amorphous SiO2 with 4.1 OH per nm², reaction O-[C4H12NSi]* + HfCl4 → O-HfCl3* + [C4H12NSi]Cl at a full inhibitor layer of bis(dimethylamino)dimethylsilane (bound by SiMe2(NMe2)2 + H* → SiC4H12N* + C2H7N; 2.1 per nm²), less one molecule per cell,, 1.45 nm² cell, gas at 10 Pa by transition-state theory on r²SCAN+rVV10 (remark: not checked against measurements; one patch of a glass that a learned potential made; the reference layer relaxed to a lower form; the slab has a lower form; with estimated vibrations) → log10 of the prefactor of the reaction from the adsorbed state in s⁻¹ at 250 °C 13.1, log10 k_fwd (k_fwd in s⁻¹, adsorbed reactant) at 250 °C -5.0
molecular O2 at an interstitial site in a-InGaZnO4 with a reduced density of 4.75 g/cm³, site: beside a void, form at q = 0: triplet O2, metal bonds: none on either O by DD-PBE0 (remark: a learned potential made the glass; not checked against measurements, and a related check on crystals missed; one site in one model) → charge-state transition level (0/-) under the CBM 1.26 eV
gas-phase dissociative electron attachment e⁻ + Si(OH)3(OMe) → Si(OH)2(OMe)⁻ + OH by r²SCAN-D4//ωB97X-D3(BJ) (remark: not checked against measurements) → thermodynamic energy threshold E_thr at 0 K 4.45 eV
gallium zinc oxide (amorphous, 2 Ga per 1 Zn), metal with a share of the trapped electrons at an O vacancy (charge 0) by LAK ΔSCF on r²SCAN geometries (remark: not checked against measurements; a learned potential made the glass; some sites include a lasting rearrangement of the glass) → Ga 2p core-level shift (CLS) averaged over 11 Ga sites and referenced to the mean Ga binding energy in the defect-free film -0.61 eV, lowest Ga 2p binding energy shift among 11 Ga sites with respect to the Ga average in the defect-free film -1.38 eV, E_b(Ga 2p, highest of 11 Ga sites) − E_b(Ga 2p, defect-free film mean) -0.14 eV, 1-standard-deviation spread of the Ga 2p XPS chemical shift over the 11 sites at which that atom is gallium 0.44 eV, avg. ΔBE(Ga 2p) (8 sites bonded to 3 O, vs. mean Ga BE of the defect-free film) -0.48 eV, avg. ΔBE(Ga 2p) (3 sites bonded to 4 O, vs. mean Ga BE of the defect-free film) -0.95 eV